With mTASK, we obtain for BaIn2P2 (space group R-3m) a harmonic mean of the directional hole effective masses of 0.210 m_e.
With MS0, we obtain for CsRb2Au3As2 (space group R-3m) a harmonic mean of the directional hole effective masses of 0.615 m_e.
With r²SCAN, we obtain for RbAgH3 (space group I4/mmm) a harmonic mean of the directional hole effective masses of 0.350 m_e, a Voigt–Reuss–Hill shear modulus of 10.64 GPa, a VRH Young's modulus of 26.05 GPa, an elastic stiffness constant C11 of 31.68 GPa and an elastic stiffness constant C12 of 0.55 GPa.
Calculations on CsRbS (space group R-3m) with SCAN (remark: doubtful) yield a harmonic mean of the directional hole effective masses of 2.747 m_e.
Calculations on Ag2SnS2Te (space group Imm2) with TASK (remark: doubtful) yield a harmonic mean of the directional hole effective masses of 0.312 m_e.
Calculations on antiperovskite Rb3OBr with WC yield a harmonic mean of the directional hole effective masses of 0.920 m_e.
With optB88-vdW, we obtain for MnSiO3 (space group R-3) (remark: doubtful) a harmonic mean of the directional hole effective masses of 4.132 m_e.
With PBEsol, we obtain for Be2Cd3Se5 (space group R3m) a harmonic mean of the directional hole effective masses of 0.268 m_e, a Voigt–Reuss–Hill shear modulus of 19.91 GPa, a VRH Young's modulus of 53.53 GPa, an elastic stiffness constant C11 of 79.04 GPa and an elastic stiffness constant C12 of 38.79 GPa.